Computed values

Compound; System; Theory; Remark; Result
α-Al2O3; (Ge(Al) + Zr(Al)) complex, charge -2; DFT-r2SCAN; such values missed their lab check, which had only other elements; "average change in aluminum 2p binding energy from its perfect-crystal value for 3 atoms 3.2 Å from the defect center (initial-state approximation) -0.83 eV; initial-state Al 2p BE shift vs. pristine bulk (one atom, 3.9 Å from defect center) -0.77 eV"
rhombohedral perovskite LaAlO3; (Ca(La) + F(O)) complex, charge 0; DFT-r2SCAN; such values missed their lab check, which had only other elements; average change in aluminum 2p binding energy from its perfect-crystal value for 2 atoms 2.5 Å from the defect center (initial-state approximation) 0.24 eV